Computed values

electron-impact cracking of MoCl₅(AsH₃) gas to MoCl₄(AsH₃)⁺ + Cl + 2e⁻ / ωB97M-V//ωB97X-D3(BJ) (remark: not checked against measurements) / thermochemical threshold E_th(0 K): 10.22 eV
dissociative electron attachment to gas-phase CHClBr₂ yielding Cl⁻ and CHBr₂ / ωB97M-V//ωB97X-D3(BJ) (remark: not checked against measurements) / thermochemical threshold E_th(0 K): -0.37 eV